Calculated properties

When lutetium(III) telluride (Fddd) is calculated with r2SCAN+D4, the energy of a vacancy of Te in a face is 4.10 eV.